DFT results

Crystal, Symmetry, Case, Theory, Remark, Result
isolated Be⁰–Ti⁰ atom pair, -, "lowest electronic state found, head-on collision, by centre-of-mass energy", scalar-relativistic ωB97M-V, not checked against measurements, distance of closest approach (at 1000 eV) 0.2835 Å; distance of closest approach (at 3000 eV) 0.1628 Å
gas-phase reaction Hf(NMe2)3(O2CH) → Hf(NMe2)3 + O2CH, -, -, a collision-limit estimate on ωB97M(2)//PBE0-D3(BJ), not checked against measurements; the functionals disagree widely, log10 of an upper bound on the high-pressure rate constant in s⁻¹ (200 °C) -44.3; log10 of an upper bound on the high-pressure rate constant in s⁻¹ (300 °C) -33.2; log10 of an upper bound on the high-pressure rate constant in s⁻¹ (400 °C) -25.4
α-PbO2-type TiO2 with 2 In for Ti and 1 O vacancy in 12 formula units, -, "lowest arrangement found, stress-free", DFT-LDA, the same calculation in r2SCAN+rVV10 missed its lab check; the rutile cell can't hold a distortion that may lower it; these methods wrongly put other TiO2 phases below rutile; the α-PbO2-type cell's phonons weren't tested, energy relative to the rutile phase -35.9 meV per formula unit
SrAg2, "Imma, no. 74", "r2SCAN structure, axes a < b < c", r2SCAN + SOC + Boltzmann transport with a constant mean free path, not checked against measurements, "transverse orbital magnetoresistance Δρ/ρ (averaged over three axes, with field times mean free path at 100 T nm) 2.1 %; transverse orbital magnetoresistance Δρ/ρ (averaged over three axes, with field times mean free path at 1000 T nm) 51 %; longitudinal orbital magnetoresistance Δρ/ρ (averaged over three axes, with field times mean free path at 100 T nm) 1.0 %; longitudinal orbital magnetoresistance Δρ/ρ (averaged over three axes, with field times mean free path at 1000 T nm) 17 %"
hydrogen ingress at the (111) face of rhodium, -, "the most weakly bound atom of an adsorbed layer of 14.2 H atoms/nm² (8 per cell), with the others left on the surface, from its most stable site up to 2.15 Å deep to that 2.15 to 4.3 Å deep, no tunneling", RPBE + harmonic transition-state theory on rescaled rev-vdW-DF2 geometries and vibrations, not checked against measurements, log10 of the rate constant in s⁻¹ (200 °C) 7.1; log10 of the rate constant in s⁻¹ (300 °C) 8.1; log10 of the rate constant in s⁻¹ (400 °C) 8.8
anatase titania, -, "substitutional Sn on the Ti site, charge +1, spin 1/2, about C2v symmetry, nucleus: Sn with 6 O at 2.00 to 2.19 Å, part of the defect, 2.19 Å from the atom with the most spin", r2SCAN on HSE06 geometries, -, net spin on the atom (in its Voronoi cell) -0.005 electrons
cyclo[CH(SiH3)CHCHCHCH]* dissociation to cyclo[CH(SiH2)CHCHCHCH]* + H* over the Sc/Si-terminated (010) surface of ScSi (indexed with c < a < b), -, -, RPBE//rev-vdW-DF2, the program warned about an electronic state, activation barrier from the adsorbed reactant 0.30 eV; energy of the transition state relative to the gas-phase reactant -0.59 eV
the gas-phase ion-pair formation e⁻ + TaCl4Br → TaCl4⁺ + Br⁻ + e⁻, -, -, ωB97M-V//ωB97X-D3(BJ), not checked against measurements, thermochemical threshold energy at 0 K 6.77 eV